* Co4 Cu1 (space group No. 87), (100) surface plane, 8.2 Å film: SevenNet-l3i5 (machine-learned potential) surface formation energy 2.22 J m-2